## wurtzite CdSe (P6_3mc)
AM05 results
calculated band gap: 0.58 eV
experiment: band gap = 1.8 eV (0 K)

## Ba2NH (R-3m), -0.5% biaxial strain in the (0001) plane
PBE results
calculated band gap: 1.01 eV

## CsCl-type CoAl, biaxial ε∥ = -1.5%, (001) plane
PBEsol results
calculated band gap: 0.00 eV
experiment: unstrained CoAl (Pm-3m): band gap = 0 eV (metallic, no gap)

## K3OI (Pm-3m), at 2 GPa
PBEsol+D3(BJ) results
calculated band gap: 1.42 eV

## AlSb, [111] axis strained by +2.25%, remaining dimensions unchanged
HSE06@PBE results
calculated band gap: 1.67 eV
experiment: unstrained AlSb (F-43m): band gap = 1.62 eV (300 K)

## ordered LiI0.25Cl0.75 (Pm-3m)
HSE06@PBE results
calculated band gap: 6.52 eV

## rock-salt BaSe (Fm-3m)
WC results
calculated band gap: 1.84 eV
experiment: band gap = 3.42 eV (NaCl structure, 2 K, indirect, X-Gamma)

## Rh2CuAl (P4/mmm), on the lattice of Pt2CuAl
LDA results
calculated band gap: 0.00 eV